First-principles data

Crystal & Case & Method & ECN of Hf & Mean bond distance of Hf to its bonded neighbours [Å] & ECN of O & Mean bond distance of O to its bonded neighbours [Å] \\
\hline
antipolar orthorhombic (Pbca) HfO2 & clamped to the polar phase's (011) plane at +3% biaxial strain, in its own lowest orientation & r²SCAN+rVV10 & 6.8 & 2.157 & 3.4 & 2.156 \\